Computed values

formula, symmetry, system, method, result
K2H2VOF5, "C2/c, #15", "neutral oxygen vacancy (Vac_O), vs. pure elements, 44 atoms/cell", r2SCAN+D3(BJ), formation energy 3.98 eV
ordered Cd0.2Hg0.4Zn0.4Te(010) surface, "R3m, #160", film thickness 6.7 Å, r2SCAN meta-GGA, theoretical smallest direct gap 1.520 eV